DFT results

bixbyite indium(III) oxide, Li(i) defect, charge state +1, free-carrier scattering neglected, defect concentration 1 × 10²⁰ cm⁻³, T = 300 K, RTA / PBEsol (partly with r2SCAN force constants) + T-matrix and Boltzmann transport (remark: the same calculation in r2SCAN missed its lab check on dopants that give free carriers; the defect's scattering is probably a little low) / 50% accumulation frequency of the lattice thermal conductivity: 1.5 THz / phonon mean free path (MFP) at which cumulative κ reaches 50% of the total: 130 nm
Cu [Fm-3m], free-standing 0.76 nm thick (110) film, 6 atomic layers, with 5.5 N atoms/nm² adsorbed in an ordered layer on the top face, 300 K, current along [001] / r2SCAN (remark: not checked against measurements; the adsorbed layer is unstable against desorbing as molecules) / ballistic Landauer conductance per unit width at μ − E_F = -0.2 eV: 6.12 G₀/nm / ballistic Landauer conductance per unit width at μ − E_F = -0.1 eV: 5.64 G₀/nm / ballistic Landauer conductance per unit width at μ − E_F = +0.1 eV: 4.99 G₀/nm / ballistic Landauer conductance per unit width at μ − E_F = +0.2 eV: 5.81 G₀/nm
unsupported 4-cation-layer slab model of the rutile (P42/mnm) GeO2 (100) surface, nothing adsorbed on either face / r2SCAN on r2SCAN+rVV10 geometries (remark: not checked against measurements) / surface energy γ (mean of both faces): 1.19 J/m² / total energy minus that of the bulk rutile (P42/mnm) phase: 471.5 meV per cation / size of the vacuum-level shift from one face to the other: 0.00 eV
amorphous In-Ga oxide (In:Ga = 1:2), Ga atom (bonded to 4 O; 3.15 Å from the defect) at interstitial H (charge -1; as H on metal; nearest metals Ga at 1.5 Å, In at 3.0 Å, In at 3.0 Å, Ga at 3.1 Å and Ga at 3.2 Å) / HSE06 on r2SCAN geometries (remark: such values missed their lab check; a learned potential made the glass; usually not the lowest form at this charge) / ⁷¹Ga quadrupole coupling constant (C_Q): -11.2 MHz
subsurface interstitial H under the Ru/Si-terminated CsCl-type RuSi(110) surface, 7 H* per cell, areal density 9.6 nm⁻², weakest-binding one moved to its minimum-energy site in the first 2.15 Å under the surface, other H* staying adsorbed / rev-vdW-DF2 / Δz of H from the topmost clean-surface atoms (positive outward): -0.53 Å / shortest d(H–Ru): 1.77 Å / shortest d(H–Si): 1.92 Å / distance from H to its nearest H neighbor in the adlayer: 3.25 Å / H Bader charge: -0.30 e
cubic NiAsSe [P213], DFT-r2SCAN optimised crystal structure / r2SCAN / areal ballistic conductance for transport normal to the (001) plane: 0.489 ×10¹⁵ S/m² / areal ballistic conductance for transport normal to the (110) plane: 0.443 ×10¹⁵ S/m² / areal ballistic conductance for transport normal to the (111) plane: 0.452 ×10¹⁵ S/m²
clean GaN(10-10), with one Al atom in the nearest like top site that isn't bonded to the site, reaction NH3(g) → NH2* + H* (dissociative adsorption; NH2 goes to the Ga atom and H to the N atom) at two bonded surface atoms (bare Ga and bare N), 1.32 nm² cell / transition-state theory on ωB97M-V//r2SCAN+rVV10 (remark: r2SCAN+rVV10 missed its lab check on barriers; a higher saddle may lie on the way; the adsorbed state is at another site) / log10 k_ads→TS (k in s⁻¹) at 700 °C: 7.4 / log10 k_ads→TS (k in s⁻¹) at 900 °C: 8.4 / log10 k_ads→TS (k in s⁻¹) at 1100 °C: 9.1
cubic CoSi2 (cobalt disilicide) [Fm-3m], freestanding 0.61-nm-thick (111)-oriented thin film, conduction along [10-1] at 300 K, partitioned by atomic-sphere projection weights, slab of 6 atomic layers cleaved to leave Si 0.77 Å above the underlying Co plane on each face, ordered array of 8.2 Cl adatoms per nm² on the upper face / r2SCAN / fraction of the ballistic conductance carried by layer 6 from the top (Si): 8.6 %